Calculated properties

Compound  Case  Method  Remark  Result
a-In–Ga–Zn–O with cation ratio In:Ga:Zn = 1:3:2  Zn atom (bonded to 4 O at 1.94 to 2.06 Å), undefected host, quenched structure no. 1  LAK on r2SCAN geometries  such values missed their lab check; a learned potential made the glass  ⁶⁷Zn quadrupolar coupling constant C_Q 19.3 MHz
low-density a-InGaZnO4 (ρ = 5.53 g/cm³)  Zn atom (bonded to 4 O; 3.34 Å from the defect) at an O vacancy holding one H (charge -1; as H on metal; the missing O was bonded to 1 In, 1 Ga and 1 Zn; nearest metals Zn at 1.8 Å, In at 2.4 Å, Ga at 2.8 Å, In at 2.9 Å and Zn at 3.0 Å)  r2SCAN meta-GGA  such values missed their lab check; a learned potential made the glass; metals trap two of the electrons, and in HSE06 such forms are almost never as stable as charge +1; includes a lasting rearrangement of the glass  ⁶⁷Zn quadrupolar coupling constant C_Q 27.5 MHz; ηQ 0.86
amorphous In-Ga-Zn oxide (In:Ga:Zn = 2:1:2)  Zn atom (bonded to 5 O; to 6 O without the defect; 2.81 Å from the defect) at interstitial H (charge +1; as a hydroxyl; nearest metals In at 2.5 Å, In at 2.7 Å, In at 2.8 Å, Zn at 2.8 Å and In at 2.9 Å)  LAK on r2SCAN geometries  such values missed their lab check; a learned potential made the glass; includes a lasting rearrangement of the glass  ⁶⁷Zn quadrupolar coupling constant C_Q -31.9 MHz
amorphous indium zinc oxide with an atomic In:Zn ratio of 1:1  Zn atom (bonded to 4 O at 1.92 to 2.14 Å), undefected host, quenched structure no. 1  r2SCAN with semicore states  such values missed their lab check; a learned potential made the glass  ⁶⁷Zn quadrupolar coupling constant C_Q 34.2 MHz
amorphous gallium zinc oxide with an atomic Ga:Zn ratio of 2:1  Zn atom (bonded to 5 O; 3.66 Å from the defect) at interstitial H (charge -1; as a hydroxyl; nearest metals Zn at 2.6 Å, Zn at 2.6 Å, Zn at 2.6 Å, Zn at 2.7 Å and Zn at 2.7 Å)  HSE06 on r2SCAN geometries  such values missed their lab check; a learned potential made the glass; metals trap two of the electrons, and in HSE06 such forms are almost never as stable as charge +1; includes a lasting rearrangement of the glass  ⁶⁷Zn quadrupolar coupling constant C_Q 25.7 MHz
amorphous In-Ga-Zn oxide (In:Ga:Zn = 1:1:4)  Zn atom (bonded to 4 O at 1.93 to 2.13 Å), defect-free, quenched sample 1  r2SCAN with semicore states  such values missed their lab check; a learned potential made the glass  ⁶⁷Zn quadrupolar coupling constant C_Q -22.3 MHz
amorphous indium zinc oxide with an atomic In:Zn ratio of 5:1  Zn atom (bonded to 4 O; 3.28 Å from the defect) at an O vacancy (charge 0; the missing O was bonded to 4 In; nearest metals In at 2.1 Å, In at 2.2 Å, In at 2.6 Å, In at 2.7 Å and Zn at 3.3 Å)  r2SCAN meta-GGA  such values missed their lab check; a learned potential made the glass; the structure isn't a minimum in HSE06  ⁶⁷Zn quadrupolar coupling constant C_Q -20.5 MHz; ηQ 0.82
amorphous In-Ga-Zn oxide (In:Ga:Zn = 1:3:6)  Zn atom (bonded to 4 O at 1.87 to 2.02 Å), defect-free, quenched sample 4  HSE06 on r2SCAN geometries  such values missed their lab check; a learned potential made the glass; the sign means little, as η is near 1  ⁶⁷Zn quadrupolar coupling constant C_Q -15.9 MHz
a-In–Ga–Zn–O with cation ratio In:Ga:Zn = 2:1:3  Zn atom (bonded to 5 O; 3.39 Å from the defect) at interstitial H (charge -1; as a hydroxyl; nearest metals Zn at 2.5 Å, Zn at 2.6 Å, In at 2.7 Å, In at 2.9 Å and Zn at 2.9 Å)  HSE06 on r2SCAN geometries  such values missed their lab check; a learned potential made the glass; it may ionize in a larger cell; metals trap two of the electrons, and in HSE06 such forms are almost never as stable as charge +1  ⁶⁷Zn quadrupolar coupling constant C_Q -28.4 MHz
a-In–Ga–Zn–O with cation ratio In:Ga:Zn = 1:1:2  Zn atom (bonded to 4 O at 1.88 to 2.03 Å), undefected host, quenched structure no. 6  r2SCAN meta-GGA  such values missed their lab check; a learned potential made the glass  ⁶⁷Zn quadrupolar coupling constant C_Q -26.3 MHz; ηQ 0.53
a-In–Ga–Zn–O with cation ratio In:Ga:Zn = 3:1:2  Zn atom (bonded to 4 O; 3.71 Å from the defect) at an O vacancy holding one H (charge +1; as H on metal; the missing O was bonded to 1 In, 1 Ga and 2 Zn; nearest metals Ga at 1.7 Å, In at 2.2 Å, Zn at 2.9 Å, Zn at 3.0 Å and Zn at 3.0 Å)  HSE06 on r2SCAN geometries  such values missed their lab check; a learned potential made the glass; includes a lasting rearrangement of the glass  ⁶⁷Zn quadrupolar coupling constant C_Q -24.3 MHz
a-In–Ga–Zn–O with cation ratio In:Ga:Zn = 2:2:1  Zn atom (bonded to 5 O; to 4 O without the defect; 3.27 Å from the defect) at interstitial H (charge -1; as H on metal; nearest metals Zn at 1.6 Å, In at 1.9 Å, In at 3.0 Å, Zn at 3.3 Å and Zn at 3.3 Å)  LAK on r2SCAN geometries  such values missed their lab check; a learned potential made the glass; usually not the lowest form at this charge; includes a lasting rearrangement of the glass  ⁶⁷Zn quadrupolar coupling constant C_Q -27.3 MHz
amorphous In-Zn oxide (In:Zn = 1:5)  Zn atom (bonded to 5 O; 3.49 Å from the defect) at an O vacancy (charge 0; the missing O was bonded to 3 In and 2 Zn; nearest metals In at 1.5 Å, Zn at 2.2 Å, Zn at 2.3 Å, In at 2.6 Å and In at 2.6 Å)  r2SCAN meta-GGA  such values missed their lab check; a learned potential made the glass  ⁶⁷Zn quadrupolar coupling constant C_Q 13.0 MHz; ηQ 0.78
amorphous indium zinc oxide with an atomic In:Zn ratio of 1:3  Zn atom (bonded to 4 O; 3.78 Å from the defect) at interstitial H (charge -1; as H on metal; nearest metals Zn at 1.7 Å, Zn at 1.7 Å, Zn at 2.6 Å, Zn at 2.6 Å and Zn at 2.7 Å)  LAK on r2SCAN geometries  such values missed their lab check; a learned potential made the glass; usually not the lowest form at this charge  ⁶⁷Zn quadrupolar coupling constant C_Q 15.8 MHz
amorphous Ga-Zn oxide (Ga:Zn = 1:5)  Zn atom (with a share of the trapped electrons; neighbours O at 1.93 and 1.98 Å; nearest metal Zn at 2.53 Å; 1.45 Å from the defect) at an O vacancy (charge 0; the missing O was bonded to 4 Zn; nearest metals Zn at 1.5 Å, Zn at 1.7 Å, Zn at 2.0 Å, Zn at 2.1 Å and Zn at 2.8 Å)  HSE06 on r2SCAN geometries  such values missed their lab check; a learned potential made the glass  ⁶⁷Zn quadrupolar coupling constant C_Q 36.9 MHz; ηQ 0.25
a-In–Ga–Zn–O with cation ratio In:Ga:Zn = 1:2:1  Zn atom (neighbours O at 1.87, 1.87 and 2.04 Å; nearest metal Ga at 3.18 Å; 2.24 Å from the defect) at an O vacancy (charge +2; the missing O was bonded to 1 Ga and 3 Zn; nearest metals Zn at 2.2 Å, Zn at 2.4 Å, Ga at 2.7 Å, Zn at 2.9 Å and In at 3.5 Å)  HSE06 on r2SCAN geometries  such values missed their lab check; a learned potential made the glass  ⁶⁷Zn quadrupolar coupling constant C_Q 47.0 MHz; ηQ 0.84